First-principles data

We ran PBEsol+DMFT on NbS₆V (P1̄) and found that its largest paramagnetic-state d-shell local moment at long times is 0.237 Bohr magnetons and its maximum instantaneous local moment of a d shell is 1.767 Bohr magnetons. When Al₂CuNi (Fm3̄m) is calculated with PBEsol+DMFT, the largest paramagnetic-state d-shell local moment at long times is 0.000 Bohr magnetons, the maximum instantaneous local moment of a d shell is 0.912 Bohr magnetons and the quasiparticle mass enhancement factor m*/m_b is 1.063.